First-principles data

[GGA-PBEsol] HfTiNb2Ge2 in I4mm, #107: average volume per atom = 17.2 Å³/atom
[r2SCAN+rVV10] RaAs2O6 in P-31m, #162, (10-11) facet, thickness t = 7.0 Å: E_vac − E_CBM = 2.29 eV
[r2SCAN meta-GGA] Ba2GaSn6 in Fm-3m, #225 (remark: doubtful): DOS near EF (about ±0.2 eV) = 0.380 states/eV per atom
[SG4] SnGeSi4 in P3m1, Ga substituting for Ge (next to 1 Ge and 3 Si), 1 in 6: DOS near EF (about ±0.4 eV) = 0.101 states/eV per atom
[r2SCAN+rVV10] CaMnF5 in C2/c, #15, In_Ca center, substituted fraction x = 1/4 (remark: not the ground state): net magnetic moment of the simulation cell (spin only) = 17 μ_B, maximum local spin moment = 3.716 μ_B
[BEEF-vdW] Pt3Cu2In in Cmmm, #65, (010) facet, thickness t = 6.0 Å: DOS near EF (about ±0.2 eV) = 0.483 states/eV per atom
[HSE06+D3(BJ)] ZrVSe4 in P2/m, sheet, 1 layer: calculated band gap = 0.00 eV
[HISS] Zn7Al in I4/mmm, #139: DOS near EF (about ±0.2 eV) = 0.243 states/eV per atom
[r2SCAN meta-GGA] CaSe in P63/mmc: calculated band gap = 2.06 eV; vs expt.: CaSe (phase not stated): band gap 3.85 eV (2 K, indirect, X-Γ)
[HSE03] IrCu in C2/m, (010) surface, 8.0 Å film: work function φ = 4.61 eV
[r2SCAN+D3(BJ)] CsCl-type CsH in Pm-3m, (110) surface, 10.5 Å film (remark: doubtful: the cell, or its vacuum, may be too small for this result): E_vac − E_CBM = 0.40 eV
[r2SCAN meta-GGA] NiVO4 in C2/c: conduction-band effective mass = 2.39 m₀